AuFeTe2 (space group P-6m2), under an applied pressure of 2 GPa by SevenNet-l3i5 (machine-learned potential) -> volume 27 Å³/atom
rock salt yttrium(III) nitride by HSE06 hybrid DFT -> calculated band gap 1.1 eV; vs measured: band gap 1.5 eV
GeSi13 (space group R3m) by PBE+D2 -> mean electron effective mass 0.27 m_e
ordered ZnS0.5Se0.5 (space group R3m) by PBE+D3 (remark: doubtful: it includes the strain energy of another functional's geometry) -> energy relative to the P-4m2 order 3.029 meV/atom
ordered Sc0.5Al0.5N (space group P3m1) by SevenNet-0 (machine-learned potential) -> lowest optical phonon at the zone centre (negative if imaginary) 176.5 cm⁻¹
ordered NbW0.5Mo0.5S4 (space group Pmm2) by optB88-vdW (remark: doubtful) -> density of states within about 0.4 eV of the Fermi level 0.448 states/eV per atom
ordered In2S1.5Se1.5 (space group P2/m) by optB88-vdW (remark: doubtful: it includes the strain energy of another functional's geometry) -> formation energy -0.6 eV/atom
YGe2NbO8 (space group I-4) by SevenNet-l3i5 (machine-learned potential) -> bulk modulus 187 GPa
TaVO5 (space group Pmn21), ε_biax = -0.8% in the (010) plane by r²SCAN+D3(BJ) -> calculated band gap 2.1 eV
MnS (space group R-3m), +0.8% uniaxial strain along [0001] by DFT (PBE) -> mean transverse strain -0.238 %
Hf2ZrNb2N5 (space group R-3m) by r2SCAN meta-GGA (remark: doubtful: it includes the strain energy of another functional's geometry) -> formation energy -1.6 eV/atom
PtTa2P3F3 (space group Cm) by DFT-LDA -> volume 15 Å³/atom
Ti2IrNiSi2 (space group Pmn21) by DFT (PBEsol) -> volume 14 Å³/atom
In4Al3P3As4 (space group R3m), ε_biax = +1% in the (0001) plane by DFT (PBEsol) -> lattice constant a 4.158 Å, lattice constant c 70.22 Å, density 4.420 g/cm³, mean distance to the nearest neighbour 2.476 Å, shortest distance from As to its first shell of neighbours 2.513 Å, longest distance from As to its first shell of neighbours 2.638 Å
Sn3GeSi2N8 (space group Pm), -1.5% uniaxial strain along [010] by DFT (PBE) -> energy relative to the unstrained cell 3.025 meV/atom, uniaxial stress, positive in tension -4.573 GPa
BaYCu2O5 (space group P4/mmm) by DFT (PBEsol) -> calculated band gap 0.0 eV